Computed values

| Compound | Symmetry | System | Functional | Remark | Result |
|---|---|---|---|---|---|
| Li2Mg3Ge2Te6 | R-3m | - | r2SCAN+rVV10 | - | theoretical band gap 1.4 eV |
| MgAg₂SiTe₄ | I-4, #82 | temperature: 300, mass of: Si, mass: 118.7 | Boltzmann equation in r2SCAN+rVV10, with Si's mass set to 118.7 | - | share of the lattice thermal conductivity that is tunnelling between modes at 300 K by the Boltzmann equation in r2SCAN, with one element's mass changed 9.62 %; share of the heat-carrying phonons' scattering that is by four-phonon collisions at 300 K by the Boltzmann equation in r2SCAN, with one element's mass changed 26.8 %; free path beyond which half of the heat is carried at 300 K by the Boltzmann equation in r2SCAN, with one element's mass changed 34.3 nm; lattice thermal conductivity along a at 300 K by the Boltzmann equation in r2SCAN, with one element's mass changed 0.88 W/(m K); lattice thermal conductivity along b at 300 K by the Boltzmann equation in r2SCAN, with one element's mass changed 0.88 W/(m K); lattice thermal conductivity along c at 300 K by the Boltzmann equation in r2SCAN, with one element's mass changed 0.88 W/(m K) |
| Ru₁₆Ge₇Si₉ | R3, #146 | temperature: 600, bands: hse06, doping: 19 | Boltzmann transport at a constant relaxation time (r2SCAN's bands fitted to HSE06's, with spin-orbit coupling) | - | Seebeck coefficient with 10¹⁹ holes per cm³ at 600 K from the bands alone 413 μV/K; conductivity mass with 10¹⁹ holes per cm³ at 600 K 1.62 mₑ; complexity factor with 10¹⁹ holes per cm³ at 600 K 1.9; peak power factor with holes at 600 K for 10 fs 23.4 μW/(cm K²); peak power factor with holes at 600 K for 10 fs along the best axis 23.8 μW/(cm K²); ratio of the best axis's peak power factor with holes at 600 K to the worst axis's at that doping 1.0 |
| Ti₃ZnBi₂Sr₂O₁₂ | Cmm2, #35 | (221)-oriented surface | r²SCAN | may be polar | surface energy 1.1 J/m² |
| MgTa9MoGa | P3c1 | (02-21) surface | r²SCAN | - | surface energy 2.4 J/m² |
| Ca3Pd2O6 | C2/c | - | r²SCAN | - | net magnetic moment 0.0 μB per atom |
| Cu4Re6Te3S8 | R-3c | - | r²SCAN | - | bulk modulus 48 GPa |
| PON | Cc, #9 | - | r²SCAN | - | lattice thermal conductivity in its best direction at 300 K by the Boltzmann equation in r2SCAN 4.53 W/(m K) |